First-principles data

SnSiO4 [Cmmm, no. 65] was studied in r2SCAN, where its V/N equals 9.9 Å³/atom.
Within HSE06, Ba2H2O2BrCl [P3m1, no. 156] (2:2 superlattice) is found to have a V/N of 23.0 Å³/atom.
Sn3Pb3S2Te4 [Pm, no. 6] was studied in PBEsol, where its V/N equals 29.7 Å³/atom.
Hf2CoSb [P21/m, no. 11] was studied in PBEsol, where its V/N equals 18.8 Å³/atom.
Ta2Rh2Cu2Ni3Pt3 [R3m, no. 160] (1:1 superlattice) was studied in PET-OMat-S (machine-learned potential), where its V/N equals 14.2 Å³/atom.
Hf4Cr2ZnCd [Pmmm, no. 47] (1:1 superlattice) was studied in HSE06, where its V/N equals 18.4 Å³/atom.
AuCuAgS2 [Pmmn, no. 59] (2:2 superlattice) was studied in PBEsol, where its V/N equals 17.6 Å³/atom.
BaSrAu2As2 [P-6m2, no. 187] (2:2 superlattice) was studied in r2SCAN, where its V/N equals 26.1 Å³/atom.